Simulation summary

PBEsol+DMFT predicts that WFe₄Al intermetallic (F4̄3m, no. 216) has a largest screened d-shell local moment in the paramagnetic phase of 0.886 μ_B and a largest instantaneous d-shell moment m_inst of 1.982 μ_B.
PBEsol+DMFT predicts that a neutral vacancy on the O sublattice (V_{O}) in YRuPO (P4/nmm, no. 129) (32-atom host supercell) has a largest screened d-shell local moment in the paramagnetic phase of 0.071 μ_B and a largest instantaneous d-shell moment m_inst of 1.443 μ_B.
PBEsol+DMFT gives Co₃Ni₅ intermetallic (Cmmm, no. 65) a largest screened d-shell local moment in the paramagnetic phase of 1.244 μ_B, a largest instantaneous d-shell moment m_inst of 1.743 μ_B and a mass enhancement m*/m of 2.667.
PBEsol+DMFT gives Fe3Ni4Pd (Cmmm) a largest screened d-shell local moment in the paramagnetic phase of 2.472 μ_B and a largest instantaneous d-shell moment m_inst of 2.718 μ_B.
PBEsol+DMFT predicts that B11 TiAg has a largest screened d-shell local moment in the paramagnetic phase of 0.088 μ_B and a largest instantaneous d-shell moment m_inst of 1.673 μ_B.
PBEsol+DMFT predicts that Zr substituting for Hf (Zr_{Hf}) in HfMn₄In intermetallic (F4̄3m, no. 216) (1/4 substitution) has a largest screened d-shell local moment in the paramagnetic phase of 2.933 μ_B and a largest instantaneous d-shell moment m_inst of 3.286 μ_B.
PBEsol+DMFT gives Ca substituting for Ga in B2 CoGa (Pm-3m) (12.5% Ca) a largest screened d-shell local moment in the paramagnetic phase of 0.154 μ_B and a largest instantaneous d-shell moment m_inst of 1.369 μ_B.
PBEsol+DMFT gives TiSi₂NbC₄ (P3m1, no. 156) a largest screened d-shell local moment in the paramagnetic phase of 0.106 μ_B and a largest instantaneous d-shell moment m_inst of 1.627 μ_B.